First-principles data

Within HSE06, an O vacancy with added NH near the interface of amorphous SiO2 on amorphous InGaZnO4 (0.8 Å into the amorphous InGaZnO4 from interface 1) (remark: one site in one model; a lower structure may be missing; includes a wider rearrangement of the stack; not checked against measurements) is found to have an energy released on binding a free NH radical (positive if bound), charge +2 throughout of 2.45 eV, an Eb vs. free NH radical (EF = E_VBM of a-InGaZnO4, positive if bound) of 2.45 eV and a NH binding energy Eb (vs. free radical, positive = bound, EF at a-InGaZnO4 midgap) of 2.45 eV.